isolated neutral In–Lu diatomic system, lowest electronic state found, classical scattering by the repulsive part of the potential, by centre-of-mass energy
functional: scalar-relativistic r²SCAN
remark: not checked against measurements
MTCS at 100 eV: 5.40 Å²
MTCS at 300 eV: 3.43 Å²
MTCS at 1000 eV: 1.98 Å²
MTCS at 3000 eV: 1.12 Å²

C vacancy (V_C) near the interface of SiO2 with the polar basal faces of 4H-SiC, 3.1 Å into the 4H-SiC from interface 2, the C face, (000-1), of 4H-SiC against SiO2, at a site bonded to 4 Si
functional: r2SCAN
remark: one site in one model; the carrier is trapped on other atoms nearby; the same calculation in HSE06 missed its lab check
effective U for charge state +1: 0.10 eV
effective U for charge state 0: 1.17 eV
effective U for charge state -1: 0.31 eV

O-doped Σ7 (321)[-111] symmetric tilt grain boundary in fcc Ir, one solute atom per 0.83 nm²
functional: r2SCAN
remark: only its sign was checked against measurements
change in ideal work of separation per segregant atom, Rice-Wang thermodynamic model, segregant remaining at its as-fractured site (negative if embrittling): -2.19 eV
solute-induced change in work of separation, without solute migration to a more stable surface site: -0.42 J m⁻²

gaseous MoCpF2, name: (cyclopentadienyl)difluoromolybdenum
functional: B2GP-PLYP-D3(BJ)//ωB97X-D3(BJ)
remark: not checked against measurements
VDE (anion): 1.49 eV